First-principles data

amorphous indium gallium oxide with an atomic In:Ga ratio of 1:2, O atom (bonded to 3 Ga; 2.94 Å from the defect) at an O vacancy (charge +2; the missing O was bonded to 3 Ga; nearest metals Ga at 2.2 Å, Ga at 2.6 Å, Ga at 2.6 Å, Ga at 3.1 Å and Ga at 3.2 Å) by HSE06 on r2SCAN geometries (remark: such values missed their lab check; a learned potential made the glass; includes a lasting rearrangement of the glass) -> ¹⁷O NMR quadrupolar coupling parameter C_Q 5.51 MHz
amorphous indium gallium oxide with an atomic In:Ga ratio of 3:1, O atom (bonded to 2 In and 1 Ga; 1.56 Å from the defect) at interstitial H (charge -1; as a hydroxyl; nearest metals Ga at 2.7 Å, Ga at 2.7 Å, In at 2.8 Å, In at 2.8 Å and Ga at 3.2 Å) by HSE06 on r2SCAN geometries (remark: such values missed their lab check; a learned potential made the glass; metals trap two of the electrons, and in HSE06 such forms are almost never as stable as charge +1; includes a lasting rearrangement of the glass) -> ¹⁷O NMR quadrupolar coupling parameter C_Q 4.76 MHz
amorphous gallium zinc oxide with an atomic Ga:Zn ratio of 2:1, O atom (bonded to 2 Ga and 1 Zn at 1.85 to 1.96 Å), defect-free, melt-quenched sample 7 by r2SCAN meta-GGA (remark: such values missed their lab check; a learned potential made the glass) -> ¹⁷O NMR quadrupolar coupling parameter C_Q 5.86 MHz, EFG asymmetry parameter η 0.58
amorphous In-Zn oxide (In:Zn = 5:1), O atom (bonded to 4 In; 2.92 Å from the defect) at an O vacancy (charge 0; the missing O was bonded to 3 In and 1 Zn; nearest metals In at 2.1 Å, Zn at 2.1 Å, In at 2.1 Å, In at 2.4 Å and In at 3.8 Å) by HSE06 on r2SCAN geometries (remark: such values missed their lab check; a learned potential made the glass; it may ionize in a larger cell) -> ¹⁷O NMR quadrupolar coupling parameter C_Q -2.34 MHz
amorphous In-Ga-Zn oxide (In:Ga:Zn = 10:1:1), O atom (bonded to 4 In at 2.07 to 2.22 Å), defect-free, quenched sample 6 by r2SCAN meta-GGA (remark: such values missed their lab check; a learned potential made the glass) -> ¹⁷O NMR quadrupolar coupling parameter C_Q 2.65 MHz, EFG asymmetry parameter η 0.82
amorphous InGaZnO_x (In/Ga/Zn molar ratio 1/2/1), O atom (bonded to 2 Ga at 1.81 to 1.86 Å), defect-free, melt-quenched sample 8 by HSE06 on r2SCAN geometries (remark: such values missed their lab check; a learned potential made the glass) -> ¹⁷O NMR quadrupolar coupling parameter C_Q 4.98 MHz
amorphous InGaZnO4 of low density (5.53 g/cm³), O atom (bonded to 1 In and 2 Ga; to 1 In, 2 Ga and 1 Zn without the defect; 2.52 Å from the defect) at interstitial H (charge +1; as a hydroxyl; nearest metals In at 2.7 Å, In at 2.8 Å, In at 3.0 Å, Ga at 3.2 Å and Ga at 3.3 Å) by HSE06 on r2SCAN geometries (remark: such values missed their lab check; a learned potential made the glass; includes a lasting rearrangement of the glass) -> ¹⁷O NMR quadrupolar coupling parameter C_Q 6.32 MHz
amorphous InGaZnO_x (In/Ga/Zn molar ratio 2/1/1), O atom (bonded to 3 In and 1 Zn; to 4 In without the defect; 2.43 Å from the defect) at an O vacancy holding two H (charge 0; as two H on metals; the missing O was bonded to 3 In; nearest metals In at 1.9 Å, In at 2.1 Å, In at 2.3 Å, In at 3.1 Å and Ga at 3.4 Å) by r2SCAN meta-GGA (remark: such values missed their lab check; a learned potential made the glass) -> ¹⁷O NMR quadrupolar coupling parameter C_Q 4.70 MHz, EFG asymmetry parameter η 0.61
amorphous In-Ga-Zn oxide (In:Ga:Zn = 2:1:3), O atom (bonded to 1 In, 1 Ga and 1 Zn; 3.72 Å from the defect) at an O vacancy holding one H (charge -1; as H on metal; the missing O was bonded to 2 In and 1 Ga; nearest metals Ga at 2.0 Å, In at 2.4 Å, In at 2.4 Å, Zn at 3.1 Å and Ga at 3.1 Å) by HSE06 on r2SCAN geometries (remark: such values missed their lab check; a learned potential made the glass; it may ionize in a larger cell; metals trap two of the electrons, and in HSE06 such forms are almost never as stable as charge +1; includes a lasting rearrangement of the glass) -> ¹⁷O NMR quadrupolar coupling parameter C_Q 4.85 MHz
amorphous In-Zn oxide (In:Zn = 1:3), O atom (bonded to 2 In and 2 Zn; to 3 In and 1 Zn without the defect; 3.40 Å from the defect) at an O vacancy (charge +2; the missing O was bonded to 2 In and 2 Zn; nearest metals Zn at 2.1 Å, Zn at 2.5 Å, In at 2.5 Å, Zn at 2.9 Å and In at 2.9 Å) by LAK on r2SCAN geometries (remark: such values missed their lab check; a learned potential made the glass; includes a lasting rearrangement of the glass) -> ¹⁷O NMR quadrupolar coupling parameter C_Q 2.35 MHz
amorphous In-Ga oxide (In:Ga = 1:5), O atom (bonded to 1 In and 2 Ga at 1.83 to 2.34 Å), defect-free, quenched sample 3 by r2SCAN meta-GGA (remark: such values missed their lab check; a learned potential made the glass) -> ¹⁷O NMR quadrupolar coupling parameter C_Q 5.69 MHz, EFG asymmetry parameter η 0.63
amorphous In-Ga-Zn oxide (In:Ga:Zn = 1:3:6), O atom (bonded to 2 Ga and 2 Zn; 2.62 Å from the defect) at an O vacancy holding one H (charge +1; as H on metal; the missing O was bonded to 1 Ga and 3 Zn; nearest metals Ga at 1.8 Å, Zn at 2.0 Å, Zn at 2.3 Å, Zn at 2.8 Å and Ga at 3.4 Å) by HSE06 on r2SCAN geometries (remark: such values missed their lab check; a learned potential made the glass) -> ¹⁷O NMR quadrupolar coupling parameter C_Q -2.51 MHz
amorphous gallium zinc oxide with an atomic Ga:Zn ratio of 1:2, O atom (bonded to 2 Ga and 2 Zn; 3.91 Å from the defect) at an O vacancy holding one H (charge -1; as H on metal; the missing O was bonded to 1 Ga and 2 Zn; nearest metals Zn at 1.3 Å, Zn at 2.0 Å, Ga at 2.7 Å, Ga at 3.2 Å and Ga at 3.4 Å) by r2SCAN meta-GGA (remark: such values missed their lab check; a learned potential made the glass; metals trap two of the electrons, and in HSE06 such forms are almost never as stable as charge +1) -> ¹⁷O NMR quadrupolar coupling parameter C_Q -2.65 MHz, EFG asymmetry parameter η 0.52
amorphous InGaZnO_x (In/Ga/Zn molar ratio 3/2/1), O atom (bonded to 2 In and 1 Ga; 3.37 Å from the defect) at an O vacancy holding two H (charge 0; as two H on metals; the missing O was bonded to 1 In, 1 Ga and 1 Zn; nearest metals Ga at 1.8 Å, Zn at 1.9 Å, In at 2.2 Å, Ga at 3.2 Å and Ga at 3.5 Å) by r2SCAN meta-GGA (remark: such values missed their lab check; a learned potential made the glass) -> ¹⁷O NMR quadrupolar coupling parameter C_Q 4.65 MHz, EFG asymmetry parameter η 0.32
amorphous In-Ga-Zn oxide (In:Ga:Zn = 2:1:2), O atom (bonded to 1 In and 3 Zn; 3.63 Å from the defect) at interstitial H (charge +1; as a hydroxyl; nearest metals Zn at 2.5 Å, In at 2.6 Å, In at 2.7 Å, Zn at 2.9 Å and In at 3.1 Å) by LAK on r2SCAN geometries (remark: such values missed their lab check; a learned potential made the glass) -> ¹⁷O NMR quadrupolar coupling parameter C_Q -3.33 MHz
amorphous InGaZnO_x (In/Ga/Zn molar ratio 1/4/1), O atom (bonded to 3 Ga; 3.94 Å from the defect) at interstitial H (charge +1; as a hydroxyl; nearest metals Zn at 2.4 Å, Ga at 2.6 Å, In at 2.7 Å, Ga at 2.9 Å and Ga at 3.3 Å) by LAK on r2SCAN geometries (remark: such values missed their lab check; a learned potential made the glass) -> ¹⁷O NMR quadrupolar coupling parameter C_Q 4.48 MHz
amorphous gallium zinc oxide with an atomic Ga:Zn ratio of 1:1, O atom (bonded to 2 Ga and 1 Zn; 3.28 Å from the defect) at an O vacancy (charge +2; the missing O was bonded to 2 Ga and 1 Zn; nearest metals Zn at 2.5 Å, Ga at 2.9 Å, Ga at 2.9 Å, Zn at 2.9 Å and Ga at 3.1 Å) by LAK on r2SCAN geometries (remark: such values missed their lab check; a learned potential made the glass; includes a lasting rearrangement of the glass; the sign means little, as η is near 1) -> ¹⁷O NMR quadrupolar coupling parameter C_Q -4.96 MHz
amorphous indium zinc oxide with an atomic In:Zn ratio of 1:2, O atom (bonded to 4 Zn; 2.85 Å from the defect) at interstitial H (charge -1; as H on metal; nearest metals Zn at 1.9 Å, In at 1.9 Å, Zn at 1.9 Å, Zn at 3.2 Å and Zn at 3.2 Å) by r2SCAN meta-GGA (remark: such values missed their lab check; a learned potential made the glass; usually not the lowest form at this charge; includes a lasting rearrangement of the glass) -> ¹⁷O NMR quadrupolar coupling parameter C_Q -1.69 MHz, EFG asymmetry parameter η 0.55
amorphous Ga2O3, O atom (of a hydroxyl; neighbours Ga at 1.90 Å (which has 5 O), Ga at 2.10 Å (6 O); H at 0.973 Å; 0.97 Å from the defect) at interstitial H (charge +1; as a hydroxyl; nearest metals Ga at 2.3 Å, Ga at 2.6 Å, Ga at 2.7 Å, Ga at 2.7 Å and Ga at 2.9 Å) by HSE06 on r2SCAN geometries (remark: such values missed their lab check; a learned potential made the glass) -> ¹⁷O NMR quadrupolar coupling parameter C_Q -6.10 MHz, EFG asymmetry parameter η 0.77
amorphous Ga-Zn oxide (Ga:Zn = 1:5), O atom (bonded to 2 Ga and 1 Zn; 3.18 Å from the defect) at interstitial H (charge -1; as H on metal; nearest metals Zn at 1.6 Å, Zn at 1.8 Å, Zn at 3.1 Å, Zn at 3.2 Å and Ga at 3.3 Å) by HSE06 on r2SCAN geometries (remark: such values missed their lab check; a learned potential made the glass; usually not the lowest form at this charge; the sign means little, as η is near 1) -> ¹⁷O NMR quadrupolar coupling parameter C_Q -4.77 MHz
amorphous InGaZnO_x (In/Ga/Zn molar ratio 3/1/1), O atom (bonded to 1 In, 1 Ga and 2 Zn; 2.54 Å from the defect) at interstitial H (charge +1; as a hydroxyl; nearest metals Ga at 2.4 Å, In at 2.6 Å, In at 2.7 Å, Zn at 2.8 Å and In at 3.0 Å) by HSE06 on r2SCAN geometries (remark: such values missed their lab check; a learned potential made the glass) -> ¹⁷O NMR quadrupolar coupling parameter C_Q -1.80 MHz
amorphous indium zinc oxide with an atomic In:Zn ratio of 1:5, O atom (bonded to 4 Zn; 3.07 Å from the defect) at interstitial H (charge -1; as a hydroxyl; nearest metals Zn at 2.4 Å, Zn at 2.4 Å, Zn at 2.4 Å, Zn at 2.6 Å and Zn at 2.7 Å) by LAK on r2SCAN geometries (remark: such values missed their lab check; a learned potential made the glass; metals trap two of the electrons, and in HSE06 such forms are almost never as stable as charge +1; includes a lasting rearrangement of the glass) -> ¹⁷O NMR quadrupolar coupling parameter C_Q 1.28 MHz
amorphous InGaZnO_x (In/Ga/Zn molar ratio 1/1/2), O atom (bonded to 4 Zn; 3.78 Å from the defect) at an O vacancy holding one H (charge +1; as H on metal; the missing O was bonded to 2 Ga and 1 Zn; nearest metals Ga at 1.8 Å, Zn at 2.2 Å, Ga at 2.9 Å, Zn at 3.1 Å and Zn at 3.2 Å) by r2SCAN meta-GGA (remark: such values missed their lab check; a learned potential made the glass; includes a lasting rearrangement of the glass) -> ¹⁷O NMR quadrupolar coupling parameter C_Q -2.43 MHz, EFG asymmetry parameter η 0.39
amorphous In-Zn oxide (In:Zn = 2:1), O atom (bonded to 2 In and 1 Zn at 1.91 to 2.26 Å), defect-free, quenched sample 4 by r2SCAN meta-GGA (remark: such values missed their lab check; a learned potential made the glass) -> ¹⁷O NMR quadrupolar coupling parameter C_Q 3.57 MHz, EFG asymmetry parameter η 0.23
amorphous In-Ga oxide (In:Ga = 2:1), O atom (bonded to 3 In; to 2 In and 1 Ga without the defect; 3.82 Å from the defect) at an O vacancy holding one H (charge -1; as H on metal; the missing O was bonded to 2 In and 2 Ga; nearest metals In at 1.6 Å, In at 2.0 Å, Ga at 2.2 Å, Ga at 3.0 Å and Ga at 3.3 Å) by r2SCAN meta-GGA (remark: such values missed their lab check; a learned potential made the glass; it may ionize in a larger cell; metals trap two of the electrons, and in HSE06 such forms are almost never as stable as charge +1; includes a lasting rearrangement of the glass) -> ¹⁷O NMR quadrupolar coupling parameter C_Q -2.78 MHz, EFG asymmetry parameter η 0.71
amorphous In-Zn oxide (In:Zn = 1:1), O atom (neighbours Zn at 1.92 Å (which has 3 O), In at 2.21 Å (6 O), In at 2.22 Å (5 O), In at 2.48 Å (4 O); 2.47 Å from the defect) at an O vacancy holding one H (charge +1; as H on metal; the missing O was bonded to 1 In and 2 Zn; nearest metals Zn at 1.8 Å, In at 2.1 Å, Zn at 2.4 Å, Zn at 3.4 Å and Zn at 3.5 Å) by r2SCAN meta-GGA (remark: such values missed their lab check; a learned potential made the glass; the structure isn't a minimum in HSE06) -> ¹⁷O NMR quadrupolar coupling parameter C_Q -3.07 MHz, EFG asymmetry parameter η 0.32
amorphous InGaZnO_x (In/Ga/Zn molar ratio 2/3/1), O atom (bonded to 2 In, 1 Ga and 1 Zn at 1.89 to 2.43 Å), defect-free, melt-quenched sample 5 by r2SCAN meta-GGA (remark: such values missed their lab check; a learned potential made the glass) -> ¹⁷O NMR quadrupolar coupling parameter C_Q -3.65 MHz, EFG asymmetry parameter η 0.86
amorphous indium gallium oxide with an atomic In:Ga ratio of 1:1, O atom (bonded to 3 Ga at 1.85 to 2.05 Å), defect-free, melt-quenched sample 7 by HSE06 on r2SCAN geometries (remark: such values missed their lab check; a learned potential made the glass) -> ¹⁷O NMR quadrupolar coupling parameter C_Q 5.37 MHz
non-crystalline In2O3, O atom (bonded to 4 In; 3.38 Å from the defect) at an O vacancy (charge +2; the missing O was bonded to 4 In; nearest metals In at 2.1 Å, In at 2.3 Å, In at 2.6 Å, In at 2.7 Å and In at 3.3 Å) by HSE06 on r2SCAN geometries (remark: such values missed their lab check; a learned potential made the glass; the sign means little, as η is near 1) -> ¹⁷O NMR quadrupolar coupling parameter C_Q -1.18 MHz
amorphous InGaZnO_x (In/Ga/Zn molar ratio 4/1/1), O atom (bonded to 1 In and 2 Ga; 2.62 Å from the defect) at an O vacancy with one H 3.7 Å away (charge -1; as H on metal; the missing O was bonded to 4 In; the metals nearest to the vacant site are Ga at 1.7 Å, In at 1.7 Å, In at 1.8 Å, In at 3.2 Å and Zn at 3.6 Å) by LAK on r2SCAN geometries (remark: such values missed their lab check; a learned potential made the glass; it may ionize in a larger cell; metals trap two of the electrons, and in HSE06 such forms are almost never as stable as charge +1) -> ¹⁷O NMR quadrupolar coupling parameter C_Q 4.97 MHz
amorphous gallium zinc oxide with an atomic Ga:Zn ratio of 5:1, O atom (neighbours Ga at 1.85 Å (which has 5 O), Ga at 1.90 Å (3 O), Zn at 1.97 Å (5 O); 3.24 Å from the defect) at an O vacancy (charge 0; the missing O was bonded to 3 Ga; nearest metals Ga at 1.5 Å, Ga at 1.7 Å, Ga at 2.9 Å, Ga at 3.0 Å and Zn at 3.5 Å) by LAK on r2SCAN geometries (remark: such values missed their lab check; a learned potential made the glass) -> ¹⁷O NMR quadrupolar coupling parameter C_Q 5.50 MHz, EFG asymmetry parameter η 0.39